PET-OMAD-S (machine-learned potential) predicts that CaGaAl2As (P3m1, #156) has a softest optical mode frequency at q = 0 (negative if unstable) of 82.44 cm^-1.
PET-MAD-S 1.6 (machine-learned potential) gives GeSn5C2 (R3m, #160) a softest optical mode frequency at q = 0 (negative if unstable) of 13.67 cm^-1.
PBE+D3 gives alpha-tin(II) oxide (P4/nmm, #129) (under biaxial strain of +1.2% in the (001) plane) a softest optical mode frequency at q = 0 (negative if unstable) of 103.9 cm^-1.
MACE-MPA-0 (machine-learned potential) predicts that Sr2SnNbO6 (P4/mmm, #123) has a softest optical mode frequency at q = 0 (negative if unstable) of -140.6 cm^-1.
Stillinger-Weber (force field) predicts that CdZnSe2 (P3m1) has a softest optical mode frequency at q = 0 (negative if unstable) of 73.71 cm^-1.
PBE gives Li7Cu2N3 (R-3m) a softest optical mode frequency at q = 0 (negative if unstable) of -161.5 cm^-1.
PET-OMat-S (machine-learned potential) gives RuCo2NiSi8 (R3m, #160) a softest optical mode frequency at q = 0 (negative if unstable) of 74.20 cm^-1.
SevenNet-l3i5 (machine-learned potential) predicts that PdIr3GeSi3 (Pm) has a softest optical mode frequency at q = 0 (negative if unstable) of 60.58 cm^-1.
MACE-MPA-0 (machine-learned potential) predicts that CoRh (C2/m, #12) has a softest optical mode frequency at q = 0 (negative if unstable) of 99.96 cm^-1.
vdW-DF-C09 predicts that 2H-tungsten(IV) telluride (P63/mmc, #194) has a softest optical mode frequency at q = 0 (negative if unstable) of 31.74 cm^-1.
PET-OMat-S (machine-learned potential) predicts that GeBiSbS4 (I-4m2) has a softest optical mode frequency at q = 0 (negative if unstable) of -164.0 cm^-1.
SevenNet-l3i5+D3(BJ) (machine-learned potential) predicts that W2Mo2S7Se (P3m1, #156) has a softest optical mode frequency at q = 0 (negative if unstable) of 12.90 cm^-1.